Computed values

With r²SCAN, we obtain for AlVFe2 (space group R3m) a bulk modulus of 236 GPa.
With r2SCAN+rVV10, we obtain for Ba5B18 (space group P4/mmm) a volume of 14.7 Å³/atom.